HSE06+rVV10 on r²SCAN+rVV10 geometries gives one Mn atom on free-standing pristine monolayer InSe (remark: not checked against measurements; the top is a crossing of two electronic states; may not be converged) an energy barrier for passing through the monolayer from its lowest-energy site of 0.61 eV. RPBE on r²SCAN+rVV10 geometries gives one In atom on free-standing monolayer 1T-PtSe2 with two Se vacancies, one in each face and as close as they can be (remark: not checked against measurements; may not be converged; leaving the opening costs more) an energy barrier for passing through the monolayer from its lowest-energy site of 0.91 eV. HSE06+rVV10 on r²SCAN+rVV10 geometries predicts that one W atom on free-standing monolayer 1H-MoS2 with a 21.8° tilt boundary of pentagons and heptagons, with Mo-Mo bonds (remark: not checked against measurements; leaving the opening costs more) has an energy barrier for passing through the monolayer from its lowest-energy site of 0.99 eV. rev-vdW-DF2 gives one Ta atom on free-standing monolayer 1H-NbS2 with one S vacancy in the upper face (remark: not checked against measurements) an energy barrier for passing through the monolayer from its lowest-energy site of 1.72 eV. rev-vdW-DF2 on r²SCAN+rVV10 geometries gives Li adatom on free-standing 1H-MoSe₂ monolayer with a MoSe_6 vacancy, one Mo removed with all six nearest Se (remark: not checked against measurements; the top is a crossing of two electronic states; the empty opening is metastable; assumes that the spin changes freely; leaving the opening costs more; this method shows no barrier at that structure) an energy barrier for passing through the monolayer from its lowest-energy site of -0.04 eV. RPBE on r²SCAN+rVV10 geometries predicts that Y (single atom) / free-standing pristine 1L GaS (remark: not checked against measurements; assumes that the spin changes freely; a lower state that displaces an atom of the sheet isn't counted) has an energy barrier for passing through the monolayer from its lowest-energy site of 1.58 eV. HSE06+rVV10 on r²SCAN+rVV10 geometries predicts that single Sn atom on free-standing monolayer 1H-WSe₂ with a single W vacancy (remark: not checked against measurements; assumes that the spin changes freely; leaving the opening costs more) has an energy barrier for passing through the monolayer from its lowest-energy site of 2.39 eV. rev-vdW-DF2 on r²SCAN+rVV10 geometries gives one Ag atom on free-standing graphene with a trivacancy (remark: not checked against measurements; leaving the opening costs more) an energy barrier for passing through the monolayer from its lowest-energy site of 0.78 eV. RPBE on r²SCAN+rVV10 geometries gives single Ga atom on freestanding 1T-PtS₂ monolayer with one S vacancy in the top S layer (remark: not checked against measurements; a lower state that displaces an atom of the sheet isn't counted) an energy barrier for passing through the monolayer from its lowest-energy site of 1.62 eV. rev-vdW-DF2 on r²SCAN+rVV10 geometries predicts that an Al atom adsorbed on free-standing defective graphene with a tetravacancy, one C and its first-neighbour shell being absent (remark: not checked against measurements; leaving the opening costs more; this method shows no barrier at that structure) has an energy barrier for passing through the monolayer from its lowest-energy site of -0.03 eV. rev-vdW-DF2 on r²SCAN+rVV10 geometries predicts that Fe (single atom) / free-standing pristine 1L GaSe (remark: not checked against measurements) has an energy barrier for passing through the monolayer from its lowest-energy site of 2.40 eV. HSE06+rVV10 on r²SCAN+rVV10 geometries gives single Re atom on freestanding graphene with a divacancy whose 4 edge carbons each bind a single H (remark: not checked against measurements; the highest hop lies on one face, not in the crossing; assumes that the spin changes freely; leaving the opening costs more; a lower state that displaces an atom of the sheet isn't counted) an energy barrier for passing through the monolayer from its lowest-energy site of 2.17 eV.